compound; symmetry; theory; remark; result
Nb₂Ga₃Al₄; No. 12; r²SCAN; -; (ρλ)_max (worst transport axis) 29.7 ×10⁻¹⁶ Ω m²
ZrNbCo; No. 69; r²SCAN; metallic, and in good metals electrons carry most of the heat; "Pugh's ductility index (B/G) 4.32; compressional wave velocity 5.15 km s⁻¹; transverse speed of sound 2.17 km s⁻¹; average elastic wave velocity vm 2.45 km s⁻¹; Debye temperature 286 K; glass limit of κ_lat 0.81 W m-1 K-1"
Rb₂U₃O₈(IO₃)₄; No. 2; r²SCAN; -; "Pugh's ductility index (B/G) 1.38; compressional wave velocity 2.73 km s⁻¹; transverse speed of sound 1.66 km s⁻¹; average elastic wave velocity vm 1.83 km s⁻¹; Debye temperature 211 K; glass limit of κ_lat 0.50 W m-1 K-1"
MnU₂N₃; No. 71; r²SCAN; -; "Mn 3d projected DOS at the Fermi level (states/eV per Mn atom) 0.35; U 6d projected DOS at the Fermi level (states/eV per U atom) 0.17; U 5f projected DOS at the Fermi level (states/eV per U atom) 1.16; N 2p projected DOS at the Fermi level (states/eV per N atom) 0.046"
Zr₂CoPt; No. 38; r²SCAN; -; "D(EF) with spin-orbit interaction 0.70 per eV per atom; atomisation energy per atom including spin-orbit effects 5.93 eV/atom"
BaPtBi₂; No. 65; r²SCAN+rVV10; -; enthalpy of formation -0.7 eV/atom
CaGa₂Te₄; No. 82; r²SCAN+rVV10; -; bulk elastic modulus 24 GPa
Dy₆Co₂Al; No. 71; r²SCAN; -; enthalpy of formation -0.2 eV/atom